First-principles data

With DFT (r2SCAN), we obtain for nickel on the silicon site (Ni_Si) in 3C-silicon carbide a number of unpaired spins in charge state +2 of 0.0, a number of unpaired spins in charge state +1 of 1, a number of unpaired spins in charge state 0 of 2, a number of unpaired spins in charge state -1 of 3, an on-site magnetic moment of Ni in the +1 charge state, integrated over the PAW sphere of 0.49 Bohr magnetons and an on-site magnetic moment of Ni in the 0 charge state, integrated over the PAW sphere of 1.03 Bohr magnetons.

With DFT (r2SCAN), we obtain for nickel on the gallium site (Ni_Ga) in wurtzite gallium nitride a number of unpaired spins in charge state 0 of 3, a number of unpaired spins in charge state -1 of 2, an on-site magnetic moment of Ni in the 0 charge state, integrated over the PAW sphere of 1.77 Bohr magnetons and an on-site magnetic moment of Ni in the -1 charge state, integrated over the PAW sphere of 1.56 Bohr magnetons.

Calculations on the nickel interstitial (Ni_i) in ordered Ga0.125Al0.875N (Cm) (an ordered alloy) with DFT (r2SCAN) (remark: a lower state may be missing) yield a number of unpaired spins in charge state +2 of 2, a number of unpaired spins in charge state +1 of 1, a number of unpaired spins in charge state 0 of 0.0, a number of unpaired spins in charge state -1 of 1, a number of unpaired spins in charge state -2 of 0.0 and an on-site magnetic moment of Ni in the +2 charge state, integrated over the PAW sphere of 1.36 Bohr magnetons.

Calculations on the ruthenium interstitial (Ru_i) in c-boron nitride with DFT (r2SCAN) (remark: the spin is unsure; a lower state may be missing) yield a number of unpaired spins in charge state +2 of 0.0, a number of unpaired spins in charge state +1 of 1, a number of unpaired spins in charge state 0 of 0.0, a number of unpaired spins in charge state -1 of 1, a number of unpaired spins in charge state -2 of 0.0 and an on-site magnetic moment of Ru in the +1 charge state, integrated over the PAW sphere of 0.09 Bohr magnetons.

Calculations on Hf on Si's site in α-Si3N4 (P31c) (on the 6c site with 4 N neighbours at a mean 1.74 Å) with DFT (r2SCAN) (remark: the spin is unsure) yield a number of unpaired spins in charge state 0 of 0.0, a number of unpaired spins in charge state -1 of 1, a number of unpaired spins in charge state -2 of 0.0, a number of unpaired spins in charge state -3 of 1, a number of unpaired spins in charge state -4 of 0.0 and an on-site magnetic moment of Hf in the -1 charge state, integrated over the PAW sphere of 0.35 Bohr magnetons.

With DFT (r2SCAN), we obtain for Ce on Li's site in ferroelectric LiNbO3 (R3c) a number of unpaired spins in charge state +3 of 0.0, a number of unpaired spins in charge state +2 of 1, a number of unpaired spins in charge state +1 of 0.0, a number of unpaired spins in charge state -1 of 0.0 and a number of unpaired spins in charge state -2 of 1.

With r2SCAN+rVV10, we obtain for B on S's site in wurtzite CdS (P63mc) (remark: the spin is unsure) a number of unpaired spins in charge state +3 of 0.0, a number of unpaired spins in charge state +1 of 0.0, a number of unpaired spins in charge state -1 of 2 and an on-site magnetic moment of B in the -1 charge state, integrated over the PAW sphere of 0.50 Bohr magnetons.

With DFT (r2SCAN), we obtain for the arsenic interstitial (As_i) in ordered PbZr0.5Ti0.5O3 (R3m) (remark: the spin is unsure; a lower state may be missing; the guest may have taken a host atom's site) a number of unpaired spins in charge state -3 of 0.0.

Calculations on palladium on the germanium site (Pd_Ge) in zinc-blende Ge0.5Si0.5 with DFT (r2SCAN) yield a number of unpaired spins in charge state 0 of 0.0, a number of unpaired spins in charge state -1 of 1, a number of unpaired spins in charge state -2 of 0.0 and an on-site magnetic moment of Pd in the -1 charge state, integrated over the PAW sphere of 0.20 Bohr magnetons.

Calculations on the nitrogen interstitial (N_i) in sapphire (alumina) with DFT (r2SCAN) (remark: the spin is unsure; a lower state may be missing; the guest may have taken a host atom's site) yield a number of unpaired spins in charge state -3 of 0.0.

With DFT (r2SCAN), we obtain for substitutional fluorine (F_Ge) in diamond-cubic germanium (Fd-3m) a number of unpaired spins in charge state 0 of 1, a number of unpaired spins in charge state -1 of 0.0, a number of unpaired spins in charge state -3 of 0.0 and an on-site magnetic moment of F in the 0 charge state, integrated over the PAW sphere of 0.02 Bohr magnetons.

With DFT (r2SCAN), we obtain for Cu on Ti's site in rutile TiO2 (P42/mnm) (remark: the spin is unsure) a number of unpaired spins in charge state -1 of 2, a number of unpaired spins in charge state -2 of 1, a number of unpaired spins in charge state -3 of 0.0, an on-site magnetic moment of Cu in the -1 charge state, integrated over the PAW sphere of 0.97 Bohr magnetons and an on-site magnetic moment of Cu in the -2 charge state, integrated over the PAW sphere of 0.67 Bohr magnetons.